Computed values

RPBE predicts that ZrN (space group Fm-3m) (in tension along [210], other stresses relaxed) has a true stress in tension at 1% strain of 3.50 GPa, a true stress in tension at 2.5% strain of 8.40 GPa, a true stress in tension at 5% strain of 15.5 GPa, a true stress in tension at 7.5% strain of 20.9 GPa, a true stress in tension at 10% strain of 24.7 GPa and a true stress in tension at 12.5% strain of 27.1 GPa. r2SCAN meta-GGA predicts that tetragonal Nb-Al compound NbAl₃ (space group I4/mmm) (D022, uniaxial [001] tension under a fixed hydrostatic pressure of 8 GPa, all other stress components relaxed, stress and strain taken as increments from the hydrostatic state) has a true stress in tension at 1% strain of 3.16 GPa, a true stress in tension at 2.5% strain of 7.72 GPa, a true stress in tension at 5% strain of 14.7 GPa, a true stress in tension at 7.5% strain of 21.0 GPa, a true stress in tension at 10% strain of 26.3 GPa and a true stress in tension at 12.5% strain of 30.8 GPa.